{"compound": "Cu", "space_group": "No. 225", "system": "[1-12] step on the (110) surface, unreconstructed, one layer high, from the vicinal (13 11 -1) surface with terraces 12.4 Å wide, mean over the Cu atoms with 7 neighbours within 3.03 Å", "method": "PBEsol", "outward displacement from the bulk position normal to the vicinal surface [Å]": -0.08, "average change from bulk in the lengths of bonds to neighboring atoms [%]": -1.8, "εd − EF (occupied states only) [eV]": -2.38}
{"compound": "a free-standing (101) film of 5 cation layers cut from tetragonal (P42/nmc) ZrO2", "system": "indexed on a 3.6 × 3.6 × 5.2 Å cell, with 1 H2O taken up on each face per 45 Å² cell", "method": "one-shot HSE06 on r2SCAN+rVV10 orbitals and geometries", "remark": "this method missed its lab check; sensitive to the arrangement of H; the k-mesh can miss a band edge", "ionisation energy I from bulk Ev (mean of top and bottom faces) [eV]": 7.92}